First-principles data

Task: estimate the r²SCAN+D3(BJ) result for tetragonal Al1 Ti5 Zn2 [#139] (remark: doubtful: it includes the strain energy of another functional's geometry).
Answer: ΔHf -0.27 eV atom⁻¹

Task: estimate the HSE12s result for a tetragonal As3 Ca4 La2 O2(101) slab [#139] (13.3 Å thick) (remark: doubtful: it includes the strain energy of another functional's geometry).
Answer: γ_surf 0.79 J m-2